Crystal  Symmetry  Functional  Remark  Result
BrF3  P212121, No. 19  r²SCAN+rVV10  -  ε_s 10.2
ThLuO3I  P4/nmm, No. 129  DD-r²SCANH with spin-orbit coupling  -  theoretical band gap E_g 4.92 eV
Hf2ZrN  Cmmm  r²SCAN  -  mean atomic volume 17.6 A^3/atom
Pb2Ta2O7  Cmc21  HSE06  without LO-TO splitting  top zone-centre optical mode 870 cm^-1